Calculated properties

compound	system	method	remark	result
methylated amorphous SiO2 (a model of SiOCH), with 2.8 Si-CH3 and 1.4 OH per nm²	2,2,6,6-tetramethyl-3,5-heptanedione (enol) adsorbed, 1.45 nm² cell	r²SCAN+rVV10	not checked against measurements; one patch of a glass that a learned potential made; the slab may have a lower form	energy of molecular adsorption, with negative values meaning bound -1.08 eV
Si3H8* → SiH3SiH2* + SiH3* on Si-terminated Mo3Si(110)	-	harmonic transition-state theory on rev-vdW-DF2	this method missed its lab check on barriers; an adsorbate has partly split; an earlier saddle may be higher; it probably has a faster way to split	log10 of the backward rate constant in site⁻¹ s⁻¹ at 300 °C and unit coverages -0.2